Computed values

When GdMg2Ni9 (R-3m) is calculated with DFT-r2SCAN, the energy of formation is -0.2 eV/atom.

We ran DFT-r2SCAN on Rh3S8 (No. 14) and found that its energy of formation is -0.5 eV/atom.

We ran r2SCAN+U on Sr3LaMn4O12 (No. 229) and found that its energy of formation is -2.7 eV/atom.

We ran DFT-r2SCAN on MgNb5Rh6 (No. 10) and found that its energy of formation is -0.4 eV/atom.

We ran r2SCAN+rVV10 on Rb3NaAu2As2 (No. 6) and found that its energy of formation is -0.5 eV/atom.

We ran DFT-r2SCAN on IrPtSn2 (No. 164) and found that its energy of formation is -0.4 eV/atom.

When GdCuPb (No. 194) is calculated with DFT-r2SCAN, the energy of formation is -0.4 eV/atom.

When KBiHgF6 (P-31c) is calculated with DFT-r2SCAN, the energy of formation is -2.3 eV/atom.

When Hf3Zn11 (No. 71) is calculated with DFT-r2SCAN, the energy of formation is -0.2 eV/atom.

We ran DFT-r2SCAN on Ca2Rh3IrP4 (P-4m2) and found that its energy of formation is -1.0 eV/atom.

We ran DFT-r2SCAN on CuZn15 (No. 187) and found that its energy of formation is 0.0 eV/atom.

We ran r2SCAN+rVV10 on MnSbTe (No. 14) and found that its energy of formation is -0.3 eV/atom.

We ran DFT-r2SCAN on CrRu3Al2 (No. 65) and found that its energy of formation is -0.5 eV/atom.

When Cu3GaTe4 (No. 160) is calculated with r2SCAN+rVV10, the energy of formation is -0.1 eV/atom.

When Sr3Hf2VO9 (No. 12) is calculated with r2SCAN+U, the energy of formation is -3.4 eV/atom.

When La3NiPd2Sn3 (No. 189) is calculated with DFT-r2SCAN, the energy of formation is -0.9 eV/atom.